Simulation summary

monoclinic Pt3S2Se4 [C2/m, No. 12], (001) biaxial strain, ε = -1.6%; PBE+D3(BJ); longest distance from S to its first shell of neighbours: 2.400 Å; strain normal to the (001) plane: 2.998 %